Calculated properties

Crystal	Space group	System	Functional	Remark	Result
ordered Hf0.5Zr0.5SiO4	I-4m2	+3% (001) biaxial strain	GGA-PBEsol	-	lattice parameter a 6.805 angstrom; lattice parameter c 5.887 angstrom; density 5.529 g/cm3; mean nearest-neighbor separation 1.740 angstrom; minimum first-shell distance around Zr 2.199 angstrom; longest center-to-vertex distance in the Zr coordination polyhedron 2.236 angstrom
Zr3Si3N8	P-6	-	GGA-PBE	doubtful: it includes the strain energy of another functional's geometry	formation energy per atom -1.1 eV atom⁻¹